Simulation summary

Q: What does DFT-PBEsol give for the (001) surface of CdSe2O5 (C2/c, No. 15) (7.8 Å film)?
A: The electron affinity χ is 3.49 eV.